Computed values

Calculations on V3W5 [Im-3m] with r²SCAN yield a unit cell dimension a of 6.198 Å, a theoretical density of 14.95 g/cm³, a mean nearest-neighbour (NN) spacing of 2.684 Å and an average distance d_avg from W to the 8 nearest atoms of 2.684 Å. Calculations on CaScSe2 (calcium scandium selenide) [P4/mmm] with r²SCAN yield a unit cell dimension a of 4.014 Å, a c-axis lattice parameter of 5.679 Å, a theoretical density of 4.409 g/cm³, a mean nearest-neighbour (NN) spacing of 2.838 Å and a smallest interatomic separation of 2.838 Å. With r²SCAN, we obtain for ordered Sn0.25Ge0.75 [I-42d] a unit cell dimension a of 5.910 Å and a c-axis lattice parameter of 11.76 Å. Calculations on a titanium dopant on a niobium site in NbNiB (niobium nickel boride) [P-62m] (on 1 of 9 sublattice sites) with r²SCAN yield a unit cell dimension a of 5.885 Å, a c-axis lattice parameter of 3.285 Å, a mean dopant-site bond length (CN = 11) of 2.525 Å and a relative change in volume per atom of -0.608 %. With HSE06, we obtain for zinc(II) selenide [Pmmn] a unit cell dimension a of 4.033 Å, a b of 12.43 Å, a c-axis lattice parameter of 6.031 Å, a theoretical density of 4.756 g/cm³, a mean nearest-neighbour (NN) spacing of 2.454 Å and a smallest interatomic separation of 2.444 Å. Experiment gives ZnSe (zincblende, F-43m) a density of 5.27 g/cm³. Calculations on SnGe4Se4Te [Cm] with GGA-PBEsol yield a unit cell dimension a of 6.961 Å, a b of 4.019 Å and a c-axis lattice parameter of 17.04 Å. Calculations on Cd2HgZnSe4 (cadmium mercury zinc selenide) [P-4m2] with r²SCAN yield a unit cell dimension a of 4.245 Å and a c-axis lattice parameter of 12.16 Å. Calculations on a thin film exposing the (001) face of VSiO3 (slab thickness of about 10 Å, surface indexed in the ordered cell) with GGA-PBEsol (remark: not the ground state) yield a unit cell dimension a of 6.489 Å, a b of 6.489 Å, a mean nearest-neighbour (NN) spacing of 1.716 Å and a geometric thickness (center to center of the outermost atoms) of 8.273 Å. With GGA-PBEsol, we obtain for a lead dopant on a manganese site in B2 PdMn [Pm-3m] (on 1 of 16 sublattice sites) a unit cell dimension a of 3.075 Å, a mean dopant-site bond length (CN = 8) of 2.734 Å and a relative change in volume per atom of 2.420 %. With r²SCAN, we obtain for Cd substituting for Sc in RbScGeBr6 [P312] (1 in 6) a unit cell dimension a of 7.079 Å, a c-axis lattice parameter of 7.575 Å, a mean dopant-site bond length (CN = 6) of 2.785 Å and a relative change in volume per atom of -0.335 %. With GGA-PBEsol, we obtain for a cadmium dopant on a silicon site (site 1 of 3) in barium silicide [Pnma] (on 1 of 16 sublattice sites) a unit cell dimension a of 8.727 Å, a b of 6.709 Å, a c-axis lattice parameter of 11.40 Å, a mean dopant-site bond length (CN = 3) of 2.873 Å and a relative change in volume per atom of 0.285 %. With r²SCAN, we obtain for the Ag-Au-Zn-Ga compound AgAu5Zn3Ga6 [P31m] (pair arrangement: intermediate) a unit cell dimension a of 6.989 Å, a c-axis lattice parameter of 13.22 Å and a minimum distance between the two silver atoms of 4.035 Å. Calculations on SnZrS3Se [C2/m] with r²SCAN yield a unit cell dimension a of 12.89 Å, a b of 7.511 Å and a c-axis lattice parameter of 7.384 Å. With r²SCAN, we obtain for Rb2AgRhCl6 [P-3m1] a unit cell dimension a of 7.013 Å, a c-axis lattice parameter of 6.631 Å, a theoretical density of 3.494 g/cm³, a mean nearest-neighbour (NN) spacing of 2.614 Å and a smallest interatomic separation of 2.368 Å. Calculations on a gallium dopant on a tungsten site in Ba3W2O9 (barium tungsten oxide) [R-3c] (on 1 of 4 sublattice sites) with HSE06 yield a unit cell dimension a of 10.29 Å, a c-axis lattice parameter of 13.81 Å, a mean dopant-site bond length (CN = 3) of 1.897 Å and a relative change in volume per atom of 0.567 %. Calculations on Pd2In3 [P-3m1] with r²SCAN (remark: doubtful: the k-mesh, or the interpolation on it, may be too coarse) yield a unit cell dimension a of 4.565 Å and a c-axis lattice parameter of 5.532 Å. As measured, it has a = 4.53, c = 5.5 Å (D5_13 type). Calculations on the Au-Ag-Cu compound Au3Ag12Cu [P4/mmm] with r²SCAN yield a unit cell dimension a of 4.107 Å and a c-axis lattice parameter of 16.11 Å. With GGA-PBEsol, we obtain for a thin film exposing the (0001) face of Ag-Ga compound Ag3Ga2 (with a thickness of about 11 Å) a unit cell dimension a of 7.431 Å, a mean nearest-neighbour (NN) spacing of 2.610 Å and a geometric thickness (center to center of the outermost atoms) of 8.622 Å. Calculations on NaCdAs (sodium cadmium arsenide) [F-43m] with r²SCAN yield a unit cell dimension a of 6.551 Å. Calculations on the La-Rh-Au compound La5Rh2Au [Fmmm] with GGA-PBEsol yield a unit cell dimension a of 11.02 Å, a b of 11.07 Å and a c-axis lattice parameter of 13.83 Å. With r²SCAN, we obtain for Zr substituting for Mo in MoAl5 [P6322] (1 in 8) a unit cell dimension a of 4.895 Å, a c-axis lattice parameter of 8.893 Å, a mean dopant-site bond length (CN = 12) of 2.843 Å and a relative change in volume per atom of 1.606 %. With r²SCAN, we obtain for Zr2O (zirconium oxide) [P42/mnm] a unit cell dimension a of 5.404 Å, a c-axis lattice parameter of 3.293 Å, a theoretical density of 6.852 g/cm³, a mean nearest-neighbour (NN) spacing of 2.210 Å and a smallest interatomic separation of 2.210 Å. With r²SCAN, we obtain for a lithium dopant on a zinc site in B2 ZnY (on 1 of 16 sublattice sites) a unit cell dimension a of 3.574 Å, a mean dopant-site bond length (CN = 8) of 3.154 Å and a relative change in volume per atom of 0.637 %. With r²SCAN, we obtain for CaPtAs (calcium platinum arsenide) [Pmc21] a unit cell dimension a of 4.394 Å, a b of 8.671 Å, a c-axis lattice parameter of 6.709 Å, a theoretical density of 8.056 g/cm³, a mean nearest-neighbour (NN) spacing of 2.626 Å and a smallest interatomic separation of 2.390 Å. Calculations on a gallium dopant on an aluminum site (next to 6 Al, 4 Pt and 4 Rh) in Rh-Pt-Ni-Al compound RhPtNiAl3 [P4mm] (on 1 of 12 sublattice sites) with r²SCAN yield a unit cell dimension a of 2.926 Å, a c-axis lattice parameter of 9.230 Å, a mean dopant-site bond length (CN = 14) of 2.793 Å and a relative change in volume per atom of 0.231 %. Calculations on an indium dopant on a cadmium site (next to 2 S and 2 Se) in ordered CdS0.75Se0.25 [P-4m2] (on 1 of 16 sublattice sites) with r²SCAN yield a unit cell dimension a of 4.219 Å, a c-axis lattice parameter of 11.91 Å, a mean dopant-site bond length (CN = 4) of 2.608 Å and a relative change in volume per atom of 1.072 %. With r²SCAN, we obtain for the La-Ti-Ir compound LaTi2Ir2 [I4/mmm] a unit cell dimension a of 4.300 Å and a c-axis lattice parameter of 10.84 Å. With r²SCAN, we obtain for a gallium dopant on an indium site (site 3 of 3) in ScIn3Al4N8 (scandium indium aluminum nitride) [P3m1] (on 1 of 9 sublattice sites) a unit cell dimension a of 3.299 Å, a c-axis lattice parameter of 21.44 Å, a mean dopant-site bond length (CN = 4) of 1.933 Å and a relative change in volume per atom of -1.449 %. With r²SCAN, we obtain for a mercury dopant on a gallium site in Nb4InGaB2 (niobium indium gallium boride) [P-6m2] (on 1 of 4 sublattice sites) a unit cell dimension a of 3.228 Å, a c-axis lattice parameter of 14.20 Å, a mean dopant-site bond length (CN = 6) of 2.906 Å and a relative change in volume per atom of 1.138 %. Calculations on a cadmium dopant on an indium site (next to 8 Ag and 4 In) in Ag-In compound Ag5In3 [Cmmm] (on 1 of 12 sublattice sites) with r²SCAN yield a unit cell dimension a of 8.176 Å, a b of 8.617 Å, a c-axis lattice parameter of 4.347 Å, a mean dopant-site bond length (CN = 12) of 3.010 Å and a relative change in volume per atom of -0.623 %. With r2SCAN+D3(BJ), we obtain for Ga4TeSeS2 [Cm] a unit cell dimension a of 16.18 Å, a b of 3.758 Å, a c-axis lattice parameter of 6.481 Å, a theoretical density of 4.673 g/cm³, a mean nearest-neighbour (NN) spacing of 2.424 Å and a β (conventional cell) of 97.50 °. With GGA-PBEsol, we obtain for a thin film exposing the (11-20) face of AuSnAs (gold tin arsenide) (slab thickness of about 8 Å, surface indexed in the ordered cell) a unit cell dimension a of 4.864 Å, a b of 6.764 Å, a mean nearest-neighbour (NN) spacing of 2.649 Å and a geometric thickness (center to center of the outermost atoms) of 5.745 Å.